Al₂Pd [Fm3̄m], Sb replacing Pd (Sb_{Pd}), substitution level 1/16; optB88-vdW (remark: doubtful: it includes the strain energy of another functional's geometry); substitution energy E_sub 1.87 eV
MnBi₂PdO₆ [R3]; HSE06 (remark: not the ground state); calculated widest band gap in the vicinity of the Fermi level 1.501 eV; calculated energy separation between the highest filled and lowest empty states 1.501 eV; maximum atom-resolved spin moment 2.965 Bohr magnetons
Ni₂Co(110) [C2/c], 10.6-Å-thick slab; GAM (remark: doubtful: it includes the strain energy of another functional's geometry); surface energy γ 2.59 J/m²
Ni₃CoW₃NbGe₄ [Pm]; LDA (remark: doubtful: it includes the strain energy of another functional's geometry); E_form -0.21 eV/atom
Ni₂PtB [Cmcm]; r2SCAN+rVV10; density of states N(E) averaged over approximately EF ± 0.4 eV 0.662 states/eV per atom
Au3Sb2 [P21/c], neutral Sb-on-Au antisite (4-fold site), 30-atom cell; PBEsol; density of states N(E) averaged over approximately EF ± 0.4 eV 0.369 states/eV per atom
Co₂Ir₄MoTa [Pm]; MACE-MPA-0 (machine-learned potential); atomic volume 14.0 A^3/atom
LaCu7O12 [Im-3], neutral La-on-Cu antisite (4-fold site), 40-atom cell, from the pure elements; BEEF-vdW (remark: doubtful: it includes the strain energy of another functional's geometry); formation energy -4.79 eV
AgTi₂ [I4/mmm]; r2SCAN+SOC; density of states N(E) averaged over approximately EF ± 0.4 eV 0.735 states/eV per atom
CoK₂S₂ [Ibam], Sr replacing K (Sr_{K}), substitution level 1/12; HSE06 (remark: not the ground state); calculated widest band gap in the vicinity of the Fermi level 1.531 eV; calculated energy separation between the highest filled and lowest empty states 1.531 eV; total magnetization of the cell 17 Bohr magnetons; maximum atom-resolved spin moment 2.582 Bohr magnetons
HgCd₂S₂Se [Cmc2₁]; Stillinger-Weber (force field) (remark: without LO-TO splitting); highest phonon wavenumber at q = 0 (without LO–TO splitting) 368 cm^-1
PdEuP(112̄0) [P6₃/mmc], 6.2-Å-thick slab; HSE06; calculated band gap Eg 0.00 eV
Co2AlGe [Fm-3m]; HSE06; density of states N(E) averaged over approximately EF ± 0.4 eV 0.227 states/eV per atom; electron spin polarization in an energy window around EF 5.49 %; maximum atom-resolved spin moment 1.008 Bohr magnetons
InPd₁₄Sb [P4/mmm], neutral In-on-Pd antisite (In_{Pd}) (site 4 of 5), 32-atom host supercell, chemical potentials taken from the elemental phases; r²SCAN; formation energy -2.01 eV
CrF₅ [Pbcm], Mn replacing Cr (Mn_{Cr}), substitution level 1/4; r²SCAN; total magnetization of the cell 5 Bohr magnetons; maximum atom-resolved spin moment 1.897 Bohr magnetons
ordered PbS₀.₂Se₀.₄Te₀.₄ [Immm]; vdW-DF2 (remark: doubtful); harmonic mean of the directional hole effective masses 0.128 mₑ
SnRbCl₂I(110) [P1̄], 18.4-Å-thick slab; r²SCAN; nearest-neighbor distance averaged over all atoms 2.754 angstrom; height difference between the highest and lowest nuclei in the film 17.55 angstrom; minimum interatomic distance 2.467 angstrom
Co₉Zr₂Hf [R3̄m]; PBEsol; atomic volume 12.5 A^3/atom
GaAl2P3 [C2221]; HSE06; calculated band gap Eg 2.29 eV
Ga₃Cu₈Ca₃ [P1̄], Sc replacing Ca (Sc_{Ca}) (15-fold site), substitution level 1/6; PBEsol; substitution energy E_sub -0.58 eV
Mg₃GeSi₄N₈ [C2], neutral Si-site vacancy (V_{Si}) (site 2 of 3), 32-atom host supercell, chemical potentials taken from the elemental phases; PBEsol; formation energy 5.28 eV
InPd₃Ba₂ [R3̄m]; r²SCAN; density of states N(E) averaged over approximately EF ± 0.4 eV 0.574 states/eV per atom
Ti4Nb3N7 [C2/m], neutral N vacancy (site 1 of 4), 42-atom cell, from the pure elements; r²SCAN; formation energy 2.22 eV
SnAl₂CdO₆ [P3̄m1], Ag replacing Cd (Ag_{Cd}), substitution level 1/4; LDA (remark: doubtful: it includes the strain energy of another functional's geometry); substitution energy E_sub 2.47 eV